At the PBEsol level, orthorhombic ordered In0.5Al0.5As0.5P0.5 (space group Pmm2, no. 25) (biaxially strained by -3% in the (001) plane) shows a d_max from As to its first coordination shell of 2.578 Å and a strain perpendicular to the (001) plane of 3.214 %. At the PBEsol level, monoclinic In5N2As3 (space group C2, no. 5) (biaxially strained by -0.5% in the (001) plane) shows a d_max from As to its first coordination shell of 2.643 Å and a strain perpendicular to the (001) plane of 0.492 %. According to PBEsol, orthorhombic In4Al2N3As3 (space group Pmm2, no. 25) has a d_max from As to its first coordination shell of 2.603 Å. At the rVV10 level, monoclinic AsSb3 (space group Cm, no. 8) (biaxially strained by -0.5% in the (100) plane) shows a d_max from As to its first coordination shell of 2.781 Å. According to PBE, orthorhombic Al3As2Sb (space group Imm2, no. 44) has a d_max from As to its first coordination shell of 2.512 Å. According to PBE+D3(BJ), monoclinic InTaAs2Cl2 (space group Pm, no. 6) (biaxially strained by -0.8% in the (001) plane) has a d_max from As to its first coordination shell of 2.668 Å and a strain perpendicular to the (001) plane of 0.339 %. At the PBE level, orthorhombic CrAs (space group Pnma, no. 62) shows a d_max from As to its first coordination shell of 2.580 Å. According to PBEsol, monoclinic ordered In0.875Ga0.125As0.75Sb0.25 (space group Pm, no. 6) (biaxially strained by -0.8% in the (100) plane) has a d_max from As to its first coordination shell of 2.679 Å and a strain perpendicular to the (100) plane of 0.616 %.